compound  system  functional  remark  result
pair of neutral Se and Sr atoms in vacuum  lowest electronic state found, classical scattering by the repulsive part of the potential, by centre-of-mass energy  scalar-relativistic CCSD(T)  not checked against measurements; less sure, as one determinant describes the pair poorly  σm at 100 eV 4.78 Å²; σm at 300 eV 2.86 Å²; σm at 1000 eV 1.49 Å²; σm at 3000 eV 0.785 Å²
pair of neutral Cd and Pt atoms in vacuum  lowest electronic state found, classical scattering by the repulsive part of the potential, by centre-of-mass energy  scalar-relativistic CCSD(T)  not checked against measurements; less sure, as one determinant describes the pair poorly  σm at 100 eV 5.59 Å²; σm at 300 eV 3.66 Å²
pair of neutral Li and Sr atoms in vacuum  lowest electronic state found, classical scattering by the repulsive part of the potential, by centre-of-mass energy  scalar-relativistic PBE0  not checked against measurements  σm at 100 eV 2.15 Å²; σm at 300 eV 1.04 Å²; σm at 1000 eV 0.420 Å²; σm at 3000 eV 0.152 Å²
pair of neutral P and Se atoms in vacuum  lowest electronic state found, classical scattering by the repulsive part of the potential, by centre-of-mass energy  scalar-relativistic PBE0  not checked against measurements  σm at 100 eV 3.58 Å²; σm at 300 eV 2.05 Å²; σm at 1000 eV 1.02 Å²; σm at 3000 eV 0.479 Å²
pair of neutral Kr and Ba atoms in vacuum  lowest electronic state found, classical scattering by the repulsive part of the potential, by centre-of-mass energy  scalar-relativistic CCSD(T)  not checked against measurements  σm at 100 eV 6.13 Å²; σm at 300 eV 3.61 Å²; σm at 1000 eV 1.88 Å²; σm at 3000 eV 0.985 Å²
pair of neutral Al and Bi atoms in vacuum  lowest electronic state found, classical scattering by the repulsive part of the potential, by centre-of-mass energy  scalar-relativistic ωB97M-V  not checked against measurements  σm at 100 eV 4.23 Å²; σm at 300 eV 2.59 Å²; σm at 1000 eV 1.36 Å²; σm at 3000 eV 0.677 Å²
isolated neutral W–W atom pair  lowest electronic state found, classical scattering by the repulsive part of the potential, by centre-of-mass energy  scalar-relativistic ωB97M-V  not checked against measurements  σm at 100 eV 4.92 Å²; σm at 300 eV 3.43 Å²; σm at 1000 eV 2.11 Å²; σm at 3000 eV 1.26 Å²
pair of neutral Na and In atoms in vacuum  lowest electronic state found, classical scattering by the repulsive part of the potential, by centre-of-mass energy  scalar-relativistic ωB97M-V  not checked against measurements  σm at 100 eV 3.60 Å²; σm at 300 eV 2.15 Å²; σm at 1000 eV 1.05 Å²; σm at 3000 eV 0.496 Å²
pair of neutral N and Kr atoms in vacuum  lowest electronic state found, classical scattering by the repulsive part of the potential, by centre-of-mass energy  scalar-relativistic PBE0  not checked against measurements  σm at 100 eV 2.59 Å²; σm at 300 eV 1.51 Å²; σm at 1000 eV 0.688 Å²; σm at 3000 eV 0.300 Å²
pair of neutral Ge and Pt atoms in vacuum  lowest electronic state found, classical scattering by the repulsive part of the potential, by centre-of-mass energy  scalar-relativistic CCSD(T)  not checked against measurements  σm at 100 eV 4.65 Å²; σm at 300 eV 3.08 Å²
pair of neutral Kr and Hg atoms in vacuum  lowest electronic state found, classical scattering by the repulsive part of the potential, by centre-of-mass energy  scalar-relativistic PBE0  not checked against measurements  σm at 100 eV 5.32 Å²; σm at 300 eV 3.39 Å²; σm at 1000 eV 1.94 Å²; σm at 3000 eV 1.06 Å²
pair of neutral Kr and Hf atoms in vacuum  lowest electronic state found, classical scattering by the repulsive part of the potential, by centre-of-mass energy  scalar-relativistic PBE0  not checked against measurements  σm at 100 eV 5.12 Å²; σm at 300 eV 3.19 Å²; σm at 1000 eV 1.76 Å²; σm at 3000 eV 0.982 Å²
pair of neutral K and Zn atoms in vacuum  lowest electronic state found, classical scattering by the repulsive part of the potential, by centre-of-mass energy  scalar-relativistic ωB97M-V  not checked against measurements  σm at 100 eV 3.47 Å²; σm at 300 eV 1.98 Å²; σm at 1000 eV 1.03 Å²; σm at 3000 eV 0.504 Å²
pair of neutral Na and I atoms in vacuum  lowest electronic state found, classical scattering by the repulsive part of the potential, by centre-of-mass energy  scalar-relativistic PBE0  not checked against measurements  σm at 100 eV 3.72 Å²; σm at 300 eV 2.23 Å²; σm at 1000 eV 1.11 Å²; σm at 3000 eV 0.520 Å²
pair of neutral K and Ag atoms in vacuum  lowest electronic state found, classical scattering by the repulsive part of the potential, by centre-of-mass energy  scalar-relativistic LDA  not checked against measurements  σm at 100 eV 4.02 Å²; σm at 300 eV 2.46 Å²; σm at 1000 eV 1.34 Å²; σm at 3000 eV 0.664 Å²
pair of neutral Ar and V atoms in vacuum  lowest electronic state found, classical scattering by the repulsive part of the potential, by centre-of-mass energy  scalar-relativistic LDA  not checked against measurements  σm at 100 eV 3.29 Å²; σm at 300 eV 1.90 Å²; σm at 1000 eV 0.936 Å²; σm at 3000 eV 0.427 Å²